DFT results

At the r²SCAN level, hydrogen segregated at the Ru(0001)∥TiN(001) coincidence interface (preferred interstitial site, one solute in every 1.01 nm², 16:11 surface cells coincident, 4.3° twist, TiN lattice strained by 3.1% and -0.2%) (remark: not checked against measurements; an idealized interface, with no sites tried inside the TiN) shows an energy of the segregated solute minus that of the solute on an interstitial site in bulk Ru of -0.14 eV.

According to RPBE, O at the Σ13 (31-40)[0001] symmetric tilt grain boundary in hcp Ru (one solute atom per 0.83 nm²) (remark: the same calculation in r2SCAN missed its lab check) has a solute binding energy at the most stable site relative to an interstitial site in bulk Ru, negative if bound of -1.72 eV.

According to r²SCAN, nitrogen at the coincidence-site-lattice interface between ruthenium (0001) and titanium (0001) (solute coverage 1 atom per 1.01 nm², 16:13 coincidence cell, 13.9° rotation, Ti strained 2.2% and 2.2%) (remark: not checked against measurements; an idealized interface, with no sites tried inside the Ti) has a solute binding energy at the most stable site relative to an interstitial site in bulk Ru, negative if bound of -3.92 eV.

At the GGA-PBEsol level, H at the coincidence interface of Ru(0001) with β-Si$_{3}$N$_{4}$(0001) (one solute per 1.58 nm² of interface, lattice-matched at 25:3 surface cells with a 30° twist, mismatch strain of 2.6% and 2.6% taken up by Si$_{3}$N$_{4}$) (remark: not checked against measurements; an idealized interface, with no sites tried inside the Si3N4) shows a solute binding energy at the most stable site relative to an interstitial site in bulk Ru, negative if bound of -0.64 eV.